DFT results

Q: What does r2SCAN+rVV10 give for ZnY6Te3Se2 [#12]?
A: The K0 is 68 GPa.

Q: What does DFT (r2SCAN) give for LaTa4Ge2 [Cmmm]?
A: The K0 is 139 GPa.